DFT results

compound & space group & case & method & remark & result \\
\hline
amorphous carbon-doped silicon oxide (SiCOH) with a methyl/Si molar ratio of two thirds (represented by Si$_{27}$C$_{18}$O$_{45}$H$_{54}$) & - & reaction Si-CH3 + H2S → Si-SH + CH4 of one molecule with one Si-CH3 bond, attack on Si bonded to 3 O and 1 C, cleaving one typical 1.83 Å bond to C that carries 3 H and 1 Si, at 109°, 110° and 113° to that bond & PBE0-D3(BJ) on r2SCAN+rVV10 geometries & barely checked against measurements; the glass is a bond-switching model; other bonds change too; probably about 0.2 eV too low, to judge by coupled cluster on molecules & relative TS energy ΔE$_{TS}$ (w.r.t. the gas-phase reactant and guest-free glass) 2.24 eV; activation energy E$_a$ from the lowest-energy pre-reaction state at the bond 2.66 eV \\
amorphous Si3N4 with 4.3 NH2 and 4.3 NH per nm² & - & reaction [C5H7O2]* + Mo(CO)6 → [C5H7O2]Mo(CO)5* + CO at a full inhibitor layer of acetylacetone (enol) (bound by Hacac + NH2* → C5H7O2* + NH3; 3.4 per nm²), less one molecule per cell,, 1.16 nm² cell, gas at 10 Pa & transition-state theory on ωB97M-V//r2SCAN+rVV10 & not checked against measurements; an unconfirmed saddle; its edge-sharing tetrahedra may be unusually reactive; one patch of a glass that a learned potential made; the slab has a lower form; with estimated vibrations & log10(net TOF / s⁻¹) at 150 °C, without competing reactions -8.4; log10(net TOF / s⁻¹) at 250 °C, without competing reactions -6.8; log10(net TOF / s⁻¹) at 350 °C, without competing reactions -5.7 \\
3C-SiC & F-43m & $\mathrm{Pt_{C}}$ defect, neutral charge state & r2SCAN + T-matrix and Boltzmann transport & this method missed its lab check; rough, as it's largely extrapolated to long waves & lattice thermal conductivity at room temperature for a defect concentration of 1 × 10²¹ cm⁻³ 38.8 W/(m·K) \\
Mg-substituted polar orthorhombic Hf$_{0.5}$Zr$_{0.5}$O$_2$ with Mg on 3.12% of cation sites and 1.56% of the O sites vacant to compensate it & - & polar-phase (001) in-plane lattice, ε$_∥$ = 0%, this phase in its lowest-energy epitaxial orientation, single quasirandom Zr$_{16}$Hf$_{15}$MgO$_{63}$ supercell & DFT (LDA) & not checked against measurements & calculated energy band gap (counting any defect levels) 3.65 eV \\
reaction Ir(Me-amd)(CO)2(g) → Ir(s) + CH3CHNCH3(g) + HCN(g) + 2 CO(g) + 1/2 H2(g) & - & Me-amd: N,N'-dimethylacetamidinate & ωB97M-V with measured sublimation enthalpies & this method missed its lab check & ΔH$_{rxn}$(298 K) 1.97 eV \\
α-cristobalite SiO$_2$(101) with 4.9 ≡Si-OH per nm² (one OH per surface Si bearing it) & - & etch step (*O)SiF3 + HCl(g) → *OH + SiClF3(g) (HCl breaking the last Si-O back bond; once the site has reacted with 2 HF), simulation cell with a 1.63 nm² cross-section parallel to the surface & r2SCAN+rVV10 & - & ZPE correction to E$_a$ (from the adsorbed state) -0.03 eV; ΔZPE of the transition state relative to the separated reactants 0.03 eV; zero-point energy correction to the pre-reaction adsorption energy 0.06 eV; reaction ZPE change, ΔZPE_rxn (separated products minus separated reactants) 0.12 eV \\
amorphous mixed oxide of indium, gallium and zinc in the atomic proportions 4:2:3 & - & In atom (bonded to 6 O; 3.03 Å from the defect) at interstitial H (charge +1; as a hydroxyl; nearest metals Zn at 2.4 Å, In at 2.4 Å, In at 2.7 Å, In at 2.8 Å and In at 3.0 Å) & LAK on r2SCAN geometries & such values missed their lab check, which had only other elements; a learned potential made the glass; the sign means little, as η is near 1 & indium-115 quadrupolar coupling C_Q -135 MHz \\
TiO$_2$ in the rutile structure with Al on 2 of the Ti sites and 1 O site left vacant in 8 formula units & - & (101) epilayer, -1% biaxial strain, most stable atomic arrangement identified, sp. gr. P1 & DFT (LDA) & not checked against measurements & elastic strain energy relative to the stress-free state 6.3 meV per formula unit; mean biaxial stress (negative if compressive) -3.6 GPa \\
surface decomposition of SiBr$_2$Cl$_2$* to SiBrCl$_2$* + Br* on the Si termination of tetragonal-phase WSi$_2$(112) & - & - & RPBE//rev-vdW-DF2 & not checked against measurements & energy of reaction with all species adsorbed separately -1.55 eV \\
2H-MoS$_2$ & - & $\mathrm{Cu_{Mo}}$ defect & DFT-HSE06 & this charge state isn't settled & minimum Cu–S interatomic distance in charge state 0 2.30 angstrom; Cu off-site displacement, q = 0 0.38 angstrom; minimum Cu–S interatomic distance in charge state -1 2.29 angstrom; Cu off-site displacement, q = -1 0.41 angstrom; minimum Cu–S interatomic distance in charge state -2 2.28 angstrom; Cu off-site displacement, q = -2 0.46 angstrom \\
reaction Ru(chd)(CO)3* → Ru(cyclo[CH2CHCHCHCHCH])(CO)3* + H* on Ru(0001) precovered with 10.1 O per nm² & - & 1.59 nm² cell, chd: 1,3-cyclohexadiene & r2SCAN+rVV10//rev-vdW-DF2 & the same calculation in rev-vdW-DF2 missed its lab check on clean surfaces' barriers & activation energy from the adsorbed reactant 1.86 eV; reverse E$_a$ relative to isolated adsorbed products 1.28 eV; apparent activation energy relative to the gas-phase reactant -0.49 eV \\
Si(100)-(2×1), with one OH and one H on each dimer, and every OH on the same side of the row & - & C atom (in C5H2F6O2; bonded to H and 2 C) of reacted hexafluoroacetylacetone (enol) (inserted into a surface Si-Si bond), coverage 0.85 per nm² & PBEsol ΔSCF on r2SCAN+rVV10 geometries & not checked against measurements; other products may be lower & C 1s core-level shift (CLS) referenced to C bonded to H and 2 C atoms in gas-phase hexafluoroacetylacetone (Hhfac) -2.43 eV \\
bare (110)-oriented tungsten surface & - & N atom (in C6H18N3Ti; bonded to 2 C and Ti) of the adsorbed product of the step Ti(NMe2)4 → Ti(NMe2)3* + NMe2*, surface concentration Γ = 0.88 nm⁻² & r2SCAN ΔSCF on r2SCAN+rVV10 geometries & its lab check passed, but had no case like this; the product may have lower forms & E$_B$(N 1s) (E$_F$ = 0, calibrated to one experimental line) 397.74 eV \\
Ne–Si pair (neutral atoms, isolated) & - & state: lowest found, ratio: interaction energy / unscreened nuclear repulsion energy & scalar-relativistic r2SCAN & not checked against measurements & screening function of the repulsive pair potential at 0.35 Å 0.164; screening function of the repulsive pair potential at 0.4 Å 0.134; screening function of the repulsive pair potential at 0.45 Å 0.112; screening function of the repulsive pair potential at 0.5 Å 0.0956; screening function of the repulsive pair potential at 0.6 Å 0.0741; screening function of the repulsive pair potential at 0.7 Å 0.0517 \\
sapphire (Al$_2$O$_3$) & - & $\mathrm{Ge_{Al}}$-$\mathrm{v_{Al}}$ pair, charge -2, atom: O with 3 Al at 1.76 to 1.84 Å, 2.1 Å from the defect & DFT-r2SCAN & - & ground-state partial charge on oxygen from Bader analysis -1.65 e; Δq$_{Bader}$(O) relative to the pristine bulk 0.03 e \\
bulk GaAs (F-43m) in which 3.12% of the gallium sites are occupied by germanium (impurity density 6.9×10²⁰ cm⁻³) & - & periodic dopants in charge state q = 0, undoped lattice parameters from r2SCAN, w/o SOC & LAK on r2SCAN geometries & not checked against measurements & VBM shift upon doping, with host-core alignment -0.035 eV; spectral weight retained by the valence band edge 100 %; Ge contribution to the valence band maximum 0.6 % \\
near-interfacial W-on-In defect (H added) in Al$_2$O$_3$ (amorphous) on In$_2$O$_3$(001) (bixbyite) & - & at a depth of 6.6 Å from interface 1 in bixbyite In$_2$O$_3$ & DFT-HSE06 & one site in one model; the passivant doesn't stay bonded at the defect; an unsure charge correction; this method missed its lab check & ε(+4/+3) relative to the valence band maximum of bixbyite In$_2$O$_3$ 2.48 eV \\
amorphous form of InGaZnO$_4$ & - & O atom (neighbours Ga at 1.85 Å (which has 4 O), Zn at 2.05 Å (4 O), In at 2.20 Å (5 O), Zn at 2.26 Å (4 O); 2.93 Å from the defect) at an O vacancy holding one H (charge +1; as H on metal; the missing O was bonded to 2 Ga and 1 Zn; nearest metals Ga at 1.9 Å, Zn at 2.4 Å, Ga at 2.9 Å, Ga at 3.0 Å and In at 3.5 Å) & DFT-r2SCAN & not checked against measurements; a learned potential made the glass; without the cell's charged background, about 0.2 eV higher per unit of positive charge; with the core hole its sign may differ & O 1s BE shift (initial state only) vs. mean O BE of the defect-free film 0.62 eV; initial-state O 1s core-level binding energy shift relative to the same atom in the defect-free structure 0.50 eV \\
aqueous half-reaction [MnCl3(H2O)3] + e⁻ ⇌ [MnCl3(H2O)2]⁻ + H2O & - & - & r2SCAN-D4/SMD//B3LYP-D4 with 12 explicit outer waters & the method's mean absolute error on like measurements is 0.30 V & standard reduction potential vs. SHE 0.86 V \\
elementary step MoO$_2$Cl$_2$* → MoO$_2$Cl* + Cl* on Cl-covered Mo(110) with 5.3 preadsorbed Cl atoms per nm² & - & 1.12 nm² of surface per periodic cell & harmonic transition-state theory on rev-vdW-DF2 & this method missed its lab check on clean surfaces' barriers; the layer rearranges into a higher form than its reference, and a lower one may exist; may be too fast, as any rise to the separated fragments isn't counted & log10 of the probability of reaction per impinging gas molecule at 300 °C, provided the layer does not block it 0.0 \\
SiH$_2$(OH)-SbH$_2$ in an aqueous medium & - & starting structure, before any attack on the bond at the dash & ωB97M-V/SMD//B3LYP-D4 & - & Wiberg bond index of the Si–Sb bond to the leaving group 0.99; central Si atomic charge (IAO) 0.86 e; intrinsic atomic orbital (IAO) charge of the departing antimony 0.19 e; highest occupied MO energy -8.729 eV; lowest virtual orbital energy ε$_L$ (possibly a diffuse state) 1.001 eV \\
gas-phase reaction SbF → Sb + F & - & - & a collision-limit estimate on ωB97M-V//PBE0-D3(BJ) & not checked against measurements & log₁₀ of the upper-bound high-pressure-limit rate coefficient in s⁻¹ at 200 °C -29.6; log₁₀ of the upper-bound high-pressure-limit rate coefficient in s⁻¹ at 300 °C -21.8; log₁₀ of the upper-bound high-pressure-limit rate coefficient in s⁻¹ at 400 °C -16.4 \\
gaseous Ga2(OtBu)6 in the saturated vapor over solid Ga2(OtBu)6 & - & molecular crystal, space group P-1, 1 formula unit per primitive cell, hypothetical packing copied from the In analogue, an ordered model of a disordered crystal & r2SCAN+rVV10//rev-vdW-DF2 & the same calculation in rev-vdW-DF2 missed its lab check on differences between like compounds; melting and decomposition are ignored & mol. frac. at temp. where VP is 1 Torr 1 \\
Hf(NH$_2$)Cl* → Hf(NH)Cl* + H* on Hf/N-terminated HfN(100) & - & - & RPBE//rev-vdW-DF2 & this method puts whole depositions too far uphill; the program warned about an electronic state & energy of reaction with all species adsorbed separately -0.42 eV \\
zinc-blende SiGe & - & $\mathrm{B_{Si}}$-$\mathrm{v_{Ge}}$ pair, ordered-alloy cell, N↑ − N↓ equivalent to 1 μB with defect charge 0 and 0 μB with defect charge -1 & DFT-HSE06 & the same atoms are lower as another defect; the spin is unsure; such values missed their lab check & PL FWHM (0 K, electron capture, initial charge 0) 0.06 eV; emission FWHM at 0 K for hole capture in charge state -1 0.05 eV \\
Cu–Mo pair (neutral atoms, isolated) & - & lowest-energy state found, with respect to the isolated atoms & scalar-relativistic CCSD(T) & not checked against measurements & interatomic potential at 0.7 Å 559.3 eV; interatomic potential at 0.8 Å 320.1 eV; interatomic potential at 0.9 Å 192.1 eV; interatomic potential at 1.4 Å 18.97 eV; interatomic potential at 1.8 Å 2.022 eV; interatomic potential at 2 Å -0.228 eV \\
hydroxyl-covered monoclinic ZrO$_2$(-111) with a bridging OH density of 4.5 × 10¹⁴ cm⁻² & - & surface Zr atom (bonded to 7 O, and to N of the adsorbate; 1.2 Å below the adsorbate-free surface's top heavy atom) beside the adsorbed product of the step O-H* + SiH2(NEt2)2 → O-SiH2(NEt2)* + HNEt2, surface concentration Γ = 0.75 nm⁻² & r2SCAN on r2SCAN+rVV10 geometries & the product may have lower forms & initial-state Bader charge of Zr (no core hole) 2.67 e; Bader charge of Zr with the core hole (hole charge included) 2.67 e \\
polar orthorhombic (space group No. 29) HfO$_2$ co-substituted with La (12.5% of cation sites) and Ge (6.25% of cation sites) plus compensating O-site vacancies (3.12% of O sites) & - & fully relaxed, single Hf$_{26}$La$_4$Ge$_2$O$_{62}$ SQS & DFT-HSE06 & not checked against measurements; the polar phase is strongly distorted & calculated energy band gap (counting any defect levels) 5.40 eV \\
reaction Ni(dmap)* + H* → Ni* + Hdmap* on Ni(111) & - & Hdmap: 1-dimethylamino-2-propanol, dmap: 1-dimethylamino-2-propoxide & rev-vdW-DF2 & this method missed its lab check & activation barrier with respect to the separately adsorbed reactants 1.72 eV \\
gaseous SnH2⁻ & - & doublet, anion of: tin dihydride & ωB97X-D3(BJ) & - & Sn–H distance (center to ligand) 1.796 angstrom; angle between two Sn–H bonds 92 degrees \\
hexafluoroacetylacetone (enol) adsorbed on amorphous HfO2 with 6.7 OH per nm² & - & non-dissociative adsorption, θ = 0.84 nm⁻² & r2SCAN+rVV10 & not checked against measurements; one small patch, and a learned potential made the glass; at best metastable, as a reacted form is lower in r2SCAN+rVV10; a bond of the surface opens & E$_{ad}$ (negative values indicate attraction to the surface) -1.44 eV \\
amorphous In-Zn oxide (In:Zn = 1:1) & - & O atom (bonded to 2 In and 2 Zn; 2.69 Å from the defect) at interstitial H (charge +1; as a hydroxyl; nearest metals Zn at 2.5 Å, Zn at 2.5 Å, In at 2.8 Å, In at 2.9 Å and In at 3.1 Å) & DFT-r2SCAN & not checked against measurements; a learned potential made the glass; without the cell's charged background, about 0.2 eV higher per unit of positive charge; with the core hole its sign may differ & O 1s BE shift (initial state only) vs. mean O BE of the defect-free film 0.50 eV; initial-state O 1s core-level binding energy shift relative to the same atom in the defect-free structure 0.01 eV \\